First-principles data

crystal  space group  system  functional  remark  result  measured
cubic cobalt aluminide (CoAl)  Pm-3m, cubic  isolated 0.8 nm thick (110) slab, slab of 4 atomic layers, ordered Cl adlayer (8.9 atoms/nm²) on the top surface, 300 K, transport along [1-10]  PBEsol  not checked against measurements; the adsorbed atoms are so close that they probably repel and overlap  ballistic conductance per unit width G/W 3.52 G₀/nm; conductance per unit cross-section in the ballistic limit 0.341 ×10¹⁵ S/m²; ballistic conductance per area normalized to the bulk value 0.782; ratio of electrical conductivity to that of the bulk for a common constant relaxation time 0.309; fraction of the adsorbate-free film's ballistic conductance along the same lattice direction 0.610  -
splitting of Sc(C2H4)Br2* into ScBr2* + C2H4* on the mixed aluminum/scandium-terminated Al3Sc(111) surface  -  -  r2SCAN+rVV10//rev-vdW-DF2  this method puts whole depositions too far uphill  ΔE of reaction with adsorbates at infinite separation -0.03 eV  -
orthorhombic nickel monosilicide (NiSi)  Pnma, orthorhombic  (111) face, outer planes as cut: Si/Ni/Ni/Si at depths of 0.0/0.7/1.0/1.7 Å, axes: 5.2 × 3.4 × 5.6 Å  optB88-vdW//rev-vdW-DF2  not checked against measurements; the surface reconstructs far from this termination  workfunction 4.95 eV  NiSi (Pnma): work function = 4.7 eV
gas-phase reaction TiCl(NH2)3 → Ti(NH2)3 + Cl  -  -  a collision-limit estimate on ωB97M-V//PBE0-D3(BJ)  not checked against measurements  common logarithm of an upper bound on the high-pressure-limit rate constant in s⁻¹ at 200 °C -29.9; common logarithm of an upper bound on the high-pressure-limit rate constant in s⁻¹ at 300 °C -21.7; common logarithm of an upper bound on the high-pressure-limit rate constant in s⁻¹ at 400 °C -15.9  -
Ni substituting for one Rh atom at a depth of 4.0 Å in Rh(110)  -  -  BEEF-vdW on rescaled rev-vdW-DF2 geometries  the same calculation in rev-vdW-DF2 missed its lab check on pure metals  substitution energy relative to bulk Rh and ferromagnetic bulk Ni 0.15 eV; E_segr from a like site at 5.2 Å depth to this site (negative if exothermic) 0.01 eV  -
(10-14) surface of NiCl2  -  reaction Ni* + 2 Cl* + H2O(g) → Ni vacancy + NiCl(OH)(g) + HCl(g) at a top Ni atom (originally bonded to 5 Cl), 1.44 nm² supercell  RPBE//r2SCAN+rVV10  r2SCAN+rVV10 missed its lab check on which materials etch  energy of the overall reaction per atom removed 2.13 eV  -
amorphous oxide of In and Ga in the atomic ratio 3:1  -  O atom (neighbours Ga at 1.85 Å (which has 4 O), In at 2.19 Å (5 O), In at 2.21 Å (6 O), In at 2.34 Å (5 O)), pristine, quenched model 3, 1 eV broadening, energies calibrated against the measured ZnO peak  LAK with a full core hole on r2SCAN geometries  such values missed their lab check; a learned potential made the glass  photon energy at which the O K-edge absorption cross section first reaches 0.25 Mb 532.09 eV; O K-edge XAS centroid (528–548 eV) 538.34 eV; E_peak (O K-edge XAS, peak 1 of 2) 533.9 eV; O K-edge XAS peak position (peak 2 of 2) 538.4 eV  -
low quartz (silica)  -  v_O–C_Si, charge +2, atom: O with 1 C at 1.29 Å and 1 Si at 1.73 Å, 1.3 Å from the defect  r2SCAN  -  ground-state Bader charge of O -1.33 e; defect-induced change in the Bader charge on oxygen 0.29 e  -